First-principles data

At the r²SCAN level, ZrPt in Cmcm shows a rigidity modulus of 59 GPa and a Young's modulus (Y) of 159 GPa.

At the r2SCAN+rVV10 level, Hf2In5 in P4/mbm shows a rigidity modulus of 54 GPa and a Young's modulus (Y) of 134 GPa.

According to r²SCAN, RhZr7Ge8O32 in P1 has a rigidity modulus of 83 GPa and a Young's modulus (Y) of 220 GPa.

According to r²SCAN, Pt5S4 in P21/c has a rigidity modulus of 67 GPa and a Young's modulus (Y) of 177 GPa.

According to r2SCAN+rVV10, Sc2SiSe in R-3m has a rigidity modulus of 49 GPa and a Young's modulus (Y) of 123 GPa.

At the r²SCAN level, Pt2TiSi in Pnma shows a rigidity modulus of 60 GPa and a Young's modulus (Y) of 165 GPa.

At the r²SCAN level, AgZn7Hf8F48 in P-1 shows a rigidity modulus of 21 GPa and a Young's modulus (Y) of 42 GPa.

At the r²SCAN level, Rb3LaSb2O6 in P-3m1 shows a rigidity modulus of 23 GPa and a Young's modulus (Y) of 56 GPa.

According to r2SCAN+U, BiW7(P2O7)8 in P-1 has a rigidity modulus of 41 GPa and a Young's modulus (Y) of 100 GPa.

At the r2SCAN+rVV10 level, Pb3Te2Se in P-3m1 shows a rigidity modulus of 29 GPa and a Young's modulus (Y) of 71 GPa.

At the r²SCAN level, tetragonal Nb3Si shows a rigidity modulus of 78 GPa and a Young's modulus (Y) of 205 GPa.

According to r2SCAN+rVV10, CuSiPSe in R3m has a rigidity modulus of 38 GPa and a Young's modulus (Y) of 101 GPa.